Calculated properties

r²SCAN gives a two-dimensional crystal of SnSeTe (strained +2.4% along both in-plane axes) a lowest optical phonon at the zone centre (negative if imaginary) of 86.00 cm⁻¹.

SevenNet-l3i5 (machine-learned potential) gives CaBaAs (I4/mmm) a lowest optical phonon at the zone centre (negative if imaginary) of -40.78 cm⁻¹.